Simulation summary

1. Y2NiPdGa (#44), same cell size and shape as Y2NiPdSi: PBEsol (remark: doubtful: the average over energy may be far from the value at the Fermi level itself, and can even change the other way) average DOS within approximately ±0.2 eV of the Fermi level 0.794 states/eV per atom
2. β-MoGe2: HSE06 average DOS within approximately ±0.2 eV of the Fermi level 0.068 states/eV per atom, Hill-averaged shear modulus G_H 159.0 GPa, Hill-averaged Young's modulus 372.1 GPa, C11 357.6 GPa, C12 111.8 GPa, C13 88.90 GPa